{"compound": "Al4PAs2Sb", "space_group": "I-4", "method": "DFT (PBEsol)", "remark": "doubtful", "total (electronic + ionic) dielectric constant": 12.0}
{"compound": "Ir4P4TeS3", "space_group": "R3", "method": "DFT (PBEsol)", "total (electronic + ionic) dielectric constant": 19.6}
{"compound": "KLi2SbS4", "space_group": "I-42m", "system": "+3% shear strain between [110] and [001]", "method": "r2SCAN meta-GGA", "total (electronic + ionic) dielectric constant": 7.4}
{"compound": "CuCNS", "space_group": "P63mc", "method": "DFT (PBEsol)", "total (electronic + ionic) dielectric constant": 5.7}
{"compound": "RbC2O2", "space_group": "C2/m", "system": "on the lattice of CsC2O2", "method": "r2SCAN meta-GGA", "total (electronic + ionic) dielectric constant": 8.4}
{"compound": "Na2InYIBr5", "space_group": "P1", "method": "r2SCAN meta-GGA", "total (electronic + ionic) dielectric constant": 9.7}
{"compound": "K2LiAlH6", "space_group": "Fm-3m", "system": "at 4.5 GPa", "method": "DFT (PBEsol)", "total (electronic + ionic) dielectric constant": 7.6}
{"compound": "YSeO3F", "space_group": "P21/m", "system": "-1.5% uniaxial strain along [100]", "method": "r2SCAN+D3(BJ)-ATM", "total (electronic + ionic) dielectric constant": 8.4}
{"compound": "Na3LaAc2Te6", "space_group": "C2/m", "method": "DFT (PBEsol)", "total (electronic + ionic) dielectric constant": 15.1}
{"compound": "LaIrH6", "space_group": "R-3m", "system": "-1.2% biaxial strain in the (11-20) plane", "method": "r2SCAN+D3(BJ)", "total (electronic + ionic) dielectric constant": 23.6}
{"compound": "Li2MgZnH6", "space_group": "R3", "method": "r2SCAN meta-GGA", "total (electronic + ionic) dielectric constant": 14.0}
{"compound": "SrRhO6I", "space_group": "P312", "method": "r2SCAN+D3(BJ)-ATM", "total (electronic + ionic) dielectric constant": 8.9}
{"compound": "Au2Al2Se3Te", "space_group": "C2", "system": "at 6 GPa", "method": "r2SCAN meta-GGA", "total (electronic + ionic) dielectric constant": 13.5}
{"compound": "Rb2ZrCl4Br2", "space_group": "I4/mmm", "system": "on the lattice of Rb2TiCl4Br2", "method": "r2SCAN meta-GGA", "total (electronic + ionic) dielectric constant": 7.2}
{"compound": "Li2ZnCl2Br2", "space_group": "Cmmm", "method": "DFT (PBEsol)", "total (electronic + ionic) dielectric constant": 11.7}
{"compound": "BaSr3Mg2As3P", "space_group": "Cm", "method": "DFT (PBEsol)", "remark": "doubtful", "total (electronic + ionic) dielectric constant": 16.0}